Calculated properties

formula	symmetry	functional	remark	E$_{mix}$ (ref. Al$_2$AsSb and Al$_2$PSb, both R-3m) [meV atom⁻¹]
ordered AlAs$_{0.125}$P$_{0.375}$Sb$_{0.5}$	R-3m	HSE06	doubtful: it includes the strain energy of another functional's geometry	2.756